According to DFT-r2SCAN, Ge$_{3}$S$_{14}$Y$_{6}$ (#143) has a B/G of 2.26, a longitudinal sound velocity of 4.88 km s⁻¹, a S-wave velocity V$_{S}$ of 2.57 km s⁻¹, an average sound velocity of 2.88 km s⁻¹, a Debye temperature of 308 K and a lower limit of lattice thermal conductivity of 0.72 W/(m K). According to r²SCAN+rVV10, Ag$_{4}$Cl$_{9}$Rb$_{3}$ (#166) (remark: metallic, and in good metals electrons carry most of the heat) has a B/G of 3.67, a longitudinal sound velocity of 3.37 km s⁻¹, a S-wave velocity V$_{S}$ of 1.51 km s⁻¹, an average sound velocity of 1.70 km s⁻¹, a Debye temperature of 170 K and a lower limit of lattice thermal conductivity of 0.40 W/(m K).